| formula | case | method | remark | ω_harm [cm⁻¹] |
|---|---|---|---|---|
| α-cristobalite SiO2(101) with 4.9 single silanols per nm² | loss peak (mostly the O-H stretch of weakly hydrogen-bonded OH bonded to Si; the higher in wavenumber of 2 such) in the infrared difference spectrum (after less before, reacting groups only, field normal to the surface, 20 cm-1 line width) of the step O-H* + HfCp2Cl2 → O-Hf(C5H5)2Cl* + HCl, 1.6 nm² cell | r2SCAN+rVV10 | such values missed their lab check in r2SCAN+rVV10; the product may have lower forms | 3772 |